α-quartz SiO₂, (Hᵢ + V_Si) complex, most stable configuration of each charge state
functional: HSEsol
remark: depends on the cell's size; not checked against measurements
relaxation volume (charge +1, Fermi level at the valence band top): -13.1 Å³
relaxation volume (charge +1, Fermi level at the conduction band bottom): 3.5 Å³

Zn/Sn co-doped zinc-blende AlN (8.33% Zn and 8.33% Sn, as fractions of cation sites), fully relaxed Al₄₀Zn₄Sn₄N₄₈ supercell, one special quasi-random structure
functional: r²SCAN+rVV10
remark: not checked against measurements
lattice constant a: 4.428 Å